Simulation summary

a-InGaZnO4 cooled at a rate of 270 × 10¹² K/s, O atom (bonded to 1 In and 3 Zn; to 1 In and 2 Zn without the defect; 2.60 Å from the defect) at interstitial H (charge -1; as a hydroxyl; nearest metals Ga at 2.5 Å, In at 2.7 Å, Zn at 3.0 Å, In at 3.4 Å and In at 3.5 Å)
functional: LAK on r2SCAN geometries
remark: such values missed their lab check; a learned potential made the glass; it may ionize in a larger cell; metals trap two of the electrons, and in HSE06 such forms are almost never as stable as charge +1
¹⁷O NMR quadrupolar coupling parameter C_Q: 3.36 MHz